Computed values

crystal; symmetry; case; method; remark; result
ZnInNO; Pca2₁, orthorhombic; neutral In vacancy, 32-atom supercell, elemental reference states; HSE; doubtful: it includes the strain energy of another functional's geometry; defect formation enthalpy ΔHf 6.0 eV
RbBeCl₃; Cmc2₁, orthorhombic; -; HSE; -; computed band gap 6.6 eV
Pb₆S₂SeTe₃; C2/m, monoclinic; neutral Pb vacancy (site 2 of 2), 36-atom supercell; r²SCAN; -; "computed largest Eg near the Fermi energy 1.087 eV; computed energy separation between the highest filled and lowest empty states 0.000 eV"
MgCu9Sn2; R-3m; -; SevenNet-0 (machine-learned potential); -; "single-crystal elastic constant C44 17.02 GPa; isotropic Poisson ratio (VRH) 0.415"
Mn₅Fe₂Ni₃; P4/mmm, tetragonal; -; GGA-PBEsol; -; "a-axis length 2.849 angstrom; c-axis length 13.95 angstrom; calculated density 8.247 g/cc; ⟨dNN⟩ 2.442 angstrom; shortest interatomic distance 2.426 angstrom"
CePdAl3; I4mm; (100) surface, 10.6 Å film; r2SCAN+D3(BJ); -; surface energy γ 1.7 J/m^2
SrRh₄Ga₆; P-6m2, hexagonal; -; r²SCAN; -; density of states within about 0.4 eV of the Fermi energy 0.409 states/eV per atom
Ca₂AsI; R-3m, rhombohedral; (11-20) surface, d_slab = 6.5 Å; r2SCAN+rVV10; -; E_vac − E_CBM 2.7 eV
YPt₃As; I4mm, tetragonal; (1 0 0) surface, d_slab = 8.0 Å; HISS; doubtful: it includes the strain energy of another functional's geometry; surface energy γ 1.5 J/m^2
Ca₃Sn; P6₃/mmc, hexagonal; (0001) surface, d_slab = 5.6 Å; r2SCAN+D3(BJ); -; density of states within about 0.2 eV of the Fermi energy 1.208 states/eV per atom
ordered Mg₀.₅Cd₀.₅S; Pmc2₁, orthorhombic; (0 1 0) surface, d_slab = 21.1 Å; BEEF-vdW; -; valence band maximum below the vacuum level 6.6 eV
IrPt₂S₆; C2/m, monoclinic; neutral S vacancy (next to 3 Pt), 27-atom supercell; vdW-DF-cx; -; density of states within about 0.4 eV of the Fermi energy 0.412 states/eV per atom
Sr₂Bi₃; Pnna, orthorhombic; (0 0 1) surface, d_slab = 6.6 Å; r²SCAN; -; surface energy γ 0.7 J/m^2
CdSnSeTe; R3m, rhombohedral; free-standing 2D crystal, thickness 1 layer; rev-vdW-DF2; -; computed minimum direct band gap 0.284 eV
juangodoyite Na₂CuC₂O₆; -; substitutional Hg on the Na site, 1 of 8 replaced; GGA-PBEsol; doubtful: the moment doesn't fit the electron count, so bands are partly filled on this k-mesh; "net spin magnetisation per cell 1.546 Bohr magnetons; largest atomic spin magnetic moment 0.535 Bohr magnetons"
ZrPt₂Se₄Te₂; P3m1, trigonal; substitutional Ta on the Zr site, 1 of 4 replaced; HSE06+D3(BJ); -; density of states within about 0.4 eV of the Fermi energy 0.199 states/eV per atom
ScCuOS; P4/nmm; -; GGA-PBEsol; -; lowest zone-centre optic mode frequency (negative when imaginary) 42.50 1/cm
MgSc₄PdCu₂; R-3m, rhombohedral; -; r2SCAN+D3(BJ); -; computed band gap 0.0 eV
BaCuN; P-1, triclinic; neutral N vacancy (site 2 of 2), 36-atom supercell; HSE; -; "computed largest Eg near the Fermi energy 0.584 eV; computed energy separation between the highest filled and lowest empty states 0.000 eV"
YScAs; P4/nmm, tetragonal; (1 0 1) surface, d_slab = 3.6 Å; r²SCAN; -; surface energy γ 1.2 J/m^2
InGaS2; I4/mcm; -; WC; -; density of states within about 0.4 eV of the Fermi energy 0.121 states/eV per atom
Li4MgCdCo2N4; Pm; -; r²SCAN; not the ground state; net spin moment 0.5 μ_B/atom
TaIrZn₂; F-43m, cubic; -; HSE; -; "computed minimum direct band gap 1.528 eV; harmonic average of the effective mass of holes over crystal directions 0.491 m_e"
Ta₃Nb₂CrC₆; P3m1, trigonal; -; r²SCAN; -; "a-axis length 3.148 angstrom; c-axis length 15.17 angstrom"